With r2SCAN, we obtain for the 99Ru Mössbauer spectrum of NdCu3Ru4O12 (space group Im-3) an isomer shift against Ru metal (Ru) of -0.36 mm/s, a quadrupole coupling (Ru) of 0.28 mm/s, a field gradient Vzz (Ru) of 3.64 ×10²¹ V/m² and a field gradient's asymmetry (Ru) of 0.99. With r2SCAN+rVV10, we obtain for ruthenium-99 Mössbauer spectra of Co2RuTa4Se12 (cobalt ruthenium tantalum selenide) (space group C2/m) an isomer shift against Ru metal (Ru) of -0.51 mm/s, a quadrupole coupling (Ru) of 0.91 mm/s, a field gradient Vzz (Ru) of 11.7 ×10²¹ V/m² and a field gradient's asymmetry (Ru) of 0.10. With r2SCAN, we obtain for ruthenium-99 Mössbauer spectra of Ca2RuB10 (calcium ruthenium boride) (space group Pbam) an isomer shift against Ru metal (Ru) of -0.02 mm/s, a quadrupole coupling (Ru) of -1.74 mm/s, a field gradient Vzz (Ru) of -22.4 ×10²¹ V/m² and a field gradient's asymmetry (Ru) of 0.25. With r2SCAN, we obtain for the 99Ru Mössbauer spectrum of NdRu2B2 (space group Fddd) an isomer shift against Ru metal (Ru) of 0.00 mm/s, a quadrupole coupling (Ru) of 0.93 mm/s, a field gradient Vzz (Ru) of 12.0 ×10²¹ V/m² and a field gradient's asymmetry (Ru) of 0.58. With r2SCAN, we obtain for the 99Ru Mössbauer spectrum of V4MnRu (space group Cmmm) an isomer shift against Ru metal (Ru) of 0.25 mm/s, a quadrupole coupling (Ru) of -0.18 mm/s, a field gradient Vzz (Ru) of -2.31 ×10²¹ V/m² and a field gradient's asymmetry (Ru) of 0.09. Calculations on the 99Ru Mössbauer spectrum of La6RuTe5 (space group C2/m) with r2SCAN+rVV10 yield an isomer shift against Ru metal (Ru) of 0.49 mm/s, a quadrupole coupling (Ru) of -0.05 mm/s, a field gradient Vzz (Ru) of -0.66 ×10²¹ V/m² and a field gradient's asymmetry (Ru) of 0.50. Calculations on the 99Ru Mössbauer spectrum of MoRuZn (space group I4mm) with r2SCAN yield an isomer shift against Ru metal (Ru) of -0.13 mm/s, a quadrupole coupling (Ru) of -0.39 mm/s, a field gradient Vzz (Ru) of -5.03 ×10²¹ V/m² and a field gradient's asymmetry (Ru) of 0.00. Calculations on ruthenium-99 Mössbauer spectra of TiCoRuSn intermetallic (space group F-43m) with r2SCAN yield an isomer shift against Ru metal (Ru) of -0.33 mm/s and a quadrupole coupling (Ru) of -0.03 mm/s. Calculations on ruthenium-99 Mössbauer spectra of Sr2Ru2Ga3 intermetallic (space group C2/m) with r2SCAN yield an isomer shift against Ru metal (Ru) of -0.32 mm/s, a quadrupole coupling (Ru) of -0.81 mm/s, a field gradient Vzz (Ru) of -10.5 ×10²¹ V/m² and a field gradient's asymmetry (Ru) of 0.63. Calculations on ruthenium-99 Mössbauer spectra of KNa3RuO5 (potassium sodium ruthenium oxide) (space group C2/m) with r2SCAN yield an isomer shift against Ru metal (Ru) of 0.37 mm/s, a quadrupole coupling (Ru) of -2.25 mm/s, a field gradient Vzz (Ru) of -29.1 ×10²¹ V/m² and a field gradient's asymmetry (Ru) of 0.06. With r2SCAN, we obtain for the 99Ru Mössbauer spectrum of ScRuGa2 (space group Fm-3m) an isomer shift against Ru metal (Ru) of -0.46 mm/s and a quadrupole coupling (Ru) of 0.00 mm/s. With r2SCAN, we obtain for ruthenium-99 Mössbauer spectra of Ru2NbGe (ruthenium niobium germanide) (space group I4/mmm) an isomer shift against Ru metal (Ru) of -0.42 mm/s, a quadrupole coupling (Ru) of 0.27 mm/s, a field gradient Vzz (Ru) of 3.45 ×10²¹ V/m² and a field gradient's asymmetry (Ru) of 0.00. Calculations on the 99Ru Mössbauer spectrum of Fr2RuBr6 (space group Fm-3m) with r2SCAN+rVV10 yield an isomer shift against Ru metal (Ru) of -0.48 mm/s, a quadrupole coupling (Ru) of -1.55 mm/s, a field gradient Vzz (Ru) of -20.1 ×10²¹ V/m² and a field gradient's asymmetry (Ru) of 0.00. With r2SCAN, we obtain for the 99Ru Mössbauer spectrum of Ca2RuN2 (space group C2/m) an isomer shift against Ru metal (Ru) of 0.02 mm/s, a quadrupole coupling (Ru) of -1.16 mm/s, a field gradient Vzz (Ru) of -14.9 ×10²¹ V/m² and a field gradient's asymmetry (Ru) of 0.36. Calculations on ruthenium-99 Mössbauer spectra of Y3RuIn intermetallic (space group Fmmm) with r2SCAN yield an isomer shift against Ru metal (Ru) of 0.11 mm/s, a quadrupole coupling (Ru) of -0.72 mm/s, a field gradient Vzz (Ru) of -9.33 ×10²¹ V/m² and a field gradient's asymmetry (Ru) of 0.70. With r2SCAN, we obtain for ruthenium-99 Mössbauer spectra of MoRu2Zn intermetallic (space group Fm-3m) an isomer shift against Ru metal (Ru) of -0.26 mm/s and a quadrupole coupling (Ru) of 0.00 mm/s. With r2SCAN, we obtain for ruthenium-99 Mössbauer spectra of ScZrRuAg intermetallic (space group P4mm) an isomer shift against Ru metal (Ru) of 0.02 mm/s, a quadrupole coupling (Ru) of 0.16 mm/s, a field gradient Vzz (Ru) of 2.05 ×10²¹ V/m² and a field gradient's asymmetry (Ru) of 0.00. With r2SCAN, we obtain for ruthenium-99 Mössbauer spectra of Ca6RuGa2 intermetallic (space group P-62m) an isomer shift against Ru metal (Ru) of 0.01 mm/s, a quadrupole coupling (Ru) of -0.02 mm/s, a field gradient Vzz (Ru) of -0.28 ×10²¹ V/m² and a field gradient's asymmetry (Ru) of 0.00. Calculations on ruthenium-99 Mössbauer spectra of La6RuAu2 intermetallic (space group P21/c) with r2SCAN yield an isomer shift against Ru metal (Ru) of 0.49 mm/s, a quadrupole coupling (Ru) of 0.20 mm/s, a field gradient Vzz (Ru) of 2.57 ×10²¹ V/m² and a field gradient's asymmetry (Ru) of 0.86. With r2SCAN, we obtain for ruthenium-99 Mössbauer spectra of Hf2Nb2Ru intermetallic (space group I4/mmm) an isomer shift against Ru metal (Ru) of -0.10 mm/s, a quadrupole coupling (Ru) of -0.36 mm/s, a field gradient Vzz (Ru) of -4.71 ×10²¹ V/m² and a field gradient's asymmetry (Ru) of 0.00. Calculations on ruthenium-99 Mössbauer spectra of Ca2Ru2Ga2C (calcium ruthenium gallium carbide) (space group C2/m) with r2SCAN yield an isomer shift against Ru metal (Ru) of -0.16 mm/s, a quadrupole coupling (Ru) of 0.46 mm/s, a field gradient Vzz (Ru) of 5.94 ×10²¹ V/m² and a field gradient's asymmetry (Ru) of 0.63. With r2SCAN, we obtain for ruthenium-99 Mössbauer spectra of Ru2In2Ga intermetallic (space group P4/mbm) an isomer shift against Ru metal (Ru) of -0.63 mm/s, a quadrupole coupling (Ru) of 0.27 mm/s, a field gradient Vzz (Ru) of 3.49 ×10²¹ V/m² and a field gradient's asymmetry (Ru) of 0.31. Calculations on ruthenium-99 Mössbauer spectra of Zr2CoRu intermetallic (space group Fm-3m) with r2SCAN yield an isomer shift against Ru metal (Ru) of 0.20 mm/s and a quadrupole coupling (Ru) of 0.00 mm/s. With r2SCAN, we obtain for ruthenium-99 Mössbauer spectra of V3Mo3Ru intermetallic (space group P21/m) an isomer shift against Ru metal (Ru) of 0.18 mm/s, a quadrupole coupling (Ru) of -0.07 mm/s, a field gradient Vzz (Ru) of -0.88 ×10²¹ V/m² and a field gradient's asymmetry (Ru) of 0.17.